| Formula | Space group | Case | Functional | Remark | ΔE$_f$ [eV/atom] |
|---|---|---|---|---|---|
| FeCsI$_3$ | #12 | - | PBEsol | - | -0.9 |
| Al$_2$ZnSiAs$_4$ | #121 | - | HSE06 | - | -0.5 |
| Nb$_2$TiSi$_3$Ge$_3$ | #5 | - | optB86b-vdW | doubtful: it includes the strain energy of another functional's geometry | -0.5 |
| Sc$_5$P$_4$O | #79 | - | PBEsol | - | -1.8 |
| Pt$_6$MoCr | #187 | - | PBEsol | doubtful: two programs disagree under PBEsol | -0.2 |
| Sn$_3$ScMg$_2$ | #65 | - | HSE06 | doubtful: it includes the strain energy of another functional's geometry | -0.3 |
| hexagonal VCsCl$_3$ | #194 | - | PET-OMat-S+D3(BJ) (machine-learned potential) | not the ground state | -1.8 |
| Y$_3$La$_3$PSb$_5$ | #1 | - | HSE06 | doubtful: it includes the strain energy of another functional's geometry | -1.5 |
| CaSrSi$_2$N$_2$ | #11 | - | HSE06 | doubtful: it includes the strain energy of another functional's geometry | -0.7 |
| Ni$_3$AsS | #26 | - | PET-OMat-S (machine-learned potential) | - | -0.3 |
| Ir2Si | Pnma | - | PET-MAD-S 1.6 (machine-learned potential) | - | -0.5 |
| Sn$_6$Ru$_4$Y | #121 | - | BEEF-vdW | doubtful: it includes the strain energy of another functional's geometry | -0.3 |
| GaAl$_4$N$_3$As$_2$ | #1 | - | HSE06 | - | -0.7 |
| GaIn$_5$TeSe$_5$ | #8 | 2D form, layer count 1 | PET-MAD-S 1.6+D3(BJ) (machine-learned potential) | - | -0.6 |
| In$_3$AlN$_4$ | #221 | - | PBEsol+D3(BJ) | doubtful: it includes the strain energy of another functional's geometry | -0.2 |
| MoWTa$_2$P$_4$ | #187 | - | mBEEF | doubtful: it includes the strain energy of another functional's geometry | -0.6 |